Formula, System, Functional, Remark, Result
"methylated amorphous SiO2 (a model of SiOCH), with 2.8 Si-CH3 and 1.4 OH per nm², carrying the product of O-H* + Ru(dmbd)(CO)3 → O-Ru(CO)3(dmbd·H)*", "reaction Ru(CO)3(dmbd·H)* + H2 → RuH(CO)3(dmbd·H)* + H* (with that H on an atom that held the fragment), 1.45 nm² surface unit cell", optB88-vdW//r²SCAN+rVV10, not checked against measurements; one patch of a glass that a learned potential made; the slab may have a lower form, activation barrier relative to the adsorbed state 1.28 eV; TS energy relative to separated reactants 1.17 eV; reaction energy from the separated reactants to the adsorbed products 0.47 eV
hydrogen-passivated Si(100)-2×1 surface with one hydrogen atom on each dimer atom, "etch step (*O)(*Si)(*SiH)SiH + HCl(g) → (*O)(*SiH)SiHCl + *SiH (HCl breaking the Si-Si back bond; O inserted in one of its back bonds), 1.18 nm² supercell", rev-vdW-DF2//r²SCAN+rVV10, r2SCAN+rVV10 missed its lab check on barriers, "E_a (from the adsorbed state) 1.34 eV; barrier height relative to the separated reactants 1.17 eV; backward activation energy E_a,b 2.01 eV; effective barrier (largest energy rise from an earlier to a later state along the pathway) 1.34 eV"